Q: What does G0W0@ωB97X-D3(BJ)//ωB97X-D3(BJ) give for gaseous Ir(NH3) (name: ammineiridium) (remark: not checked against measurements)?
A: The binding energy of occupied level 1 counted down from the HOMO, degenerate levels counted once is 6.3 eV, the binding energy of occupied level 2 counted down from the HOMO, degenerate levels counted once is 6.8 eV, the binding energy of occupied level 3 counted down from the HOMO, degenerate levels counted once is 7.0 eV, the binding energy of occupied level 4 counted down from the HOMO, degenerate levels counted once is 7.2 eV, the binding energy of occupied level 5 counted down from the HOMO, degenerate levels counted once is 7.2 eV and the binding energy of occupied level 6 counted down from the HOMO, degenerate levels counted once is 7.5 eV.

Task: estimate the G0W0@ωB97X-D3(BJ)//ωB97X-D3(BJ) result for gaseous IrCp(CNMe) (name: (cyclopentadienyl)(methyl isocyanide)iridium) (remark: not checked against measurements; a ground state's spin is unsure).
Answer: binding energy of occupied level 1 counted down from the HOMO, degenerate levels counted once 6.3 eV, binding energy of occupied level 2 counted down from the HOMO, degenerate levels counted once 6.4 eV, binding energy of occupied level 3 counted down from the HOMO, degenerate levels counted once 7.1 eV, binding energy of occupied level 4 counted down from the HOMO, degenerate levels counted once 7.7 eV, binding energy of occupied level 5 counted down from the HOMO, degenerate levels counted once 7.9 eV and binding energy of occupied level 6 counted down from the HOMO, degenerate levels counted once 8.3 eV

Q: What does G0W0@ωB97X-D3(BJ)//ωB97X-D3(BJ) give for gaseous MnBr3 (name: manganese tribromide) (remark: not checked against measurements)?
A: The binding energy of occupied level 1 counted down from the HOMO, degenerate levels counted once is 10.5 eV, the binding energy of occupied level 2 counted down from the HOMO, degenerate levels counted once is 10.5 eV, the binding energy of occupied level 3 counted down from the HOMO, degenerate levels counted once is 10.7 eV, the binding energy of occupied level 4 counted down from the HOMO, degenerate levels counted once is 10.8 eV, the binding energy of occupied level 5 counted down from the HOMO, degenerate levels counted once is 11.1 eV and the binding energy of occupied level 6 counted down from the HOMO, degenerate levels counted once is 11.3 eV.

Q: What does G0W0@ωB97X-D3(BJ)//ωB97X-D3(BJ) give for gaseous C5F10O (name: perfluoro(3-methyl-2-butanone))?
A: The binding energy of occupied level 1 counted down from the HOMO, degenerate levels counted once is 12.1 eV, the binding energy of occupied level 2 counted down from the HOMO, degenerate levels counted once is 14.2 eV, the binding energy of occupied level 3 counted down from the HOMO, degenerate levels counted once is 15.5 eV, the binding energy of occupied level 4 counted down from the HOMO, degenerate levels counted once is 16.1 eV, the binding energy of occupied level 5 counted down from the HOMO, degenerate levels counted once is 16.5 eV and the binding energy of occupied level 6 counted down from the HOMO, degenerate levels counted once is 16.9 eV.